Computed values

CoAg (R-3m) was studied in DFT-LDA, where its N(E) within ~0.2 eV of E_F equals 1.213 states/eV per atom, its mean Fermi velocity ⟨v_F⟩ equals 3.024 10⁵ m/s, its spin polarisation near the Fermi level equals -74.73 % and its largest single-site spin moment (m_max) equals 1.624 μ_B. Ni2SiGe (Pmc21) (-1.5% uniaxial strain along [010]) was studied in GGA-PBEsol, where its N(E) within ~0.2 eV of E_F equals 0.289 states/eV per atom. Within r²SCAN, ordered Sn0.6Ge0.4 (P4/mbm) (-0.5% [110] uniaxial strain) is found to have a N(E) within ~0.2 eV of E_F of 0.430 states/eV per atom, a strain energy of -0.023 meV per atom and a uniaxial stress (tension positive) of -0.037 GPa. TiSe2 (P4_2/nmc) (at 2 gigapascals) was studied in GFN1-xTB (tight binding) (remark: doubtful), where its N(E) within ~0.2 eV of E_F equals 1.957 states/eV per atom. SnSi3C2Ge2 (Cmm2) was studied in AM05, where its N(E) within ~0.2 eV of E_F equals 0.201 states/eV per atom. NbMoGe2Si2 (F222) (-2.25% [100] uniaxial strain) was studied in GGA-PBEsol, where its N(E) within ~0.2 eV of E_F equals 0.438 states/eV per atom. Sb2GaAs3 (I-4m2) was studied in GGA-PBE, where its N(E) within ~0.2 eV of E_F equals 0.332 states/eV per atom. Within DFT-LDA, Nb2CN (Imm2) (under biaxial strain of -1.5% in the (010) plane) is found to have a N(E) within ~0.2 eV of E_F of 0.499 states/eV per atom and a mean Fermi velocity ⟨v_F⟩ of 3.503 10⁵ m/s.